Formula & Space group & Case & Theory & Remark & Charge transition level ε(0/-1) relative to the VBM at -2% biaxial strain in the (001) plane, most favorable defect orientation [eV] \\
\hline
zinc-blende gallium(III) arsenide & - & pair made of a Ga-on-As antisite defect and a Si substitutional on As, lowest-energy configuration for each charge state & HSE06 & the spin is unsure; it may have changed its form & 0.311 \\
zinc-blende GaP & F-43m & Si on Ga's site next to a vacancy of Ga, in its lowest form at each charge & HSE06 & the spin is unsure; it may have changed its form; not checked against measurements & 0.481 \\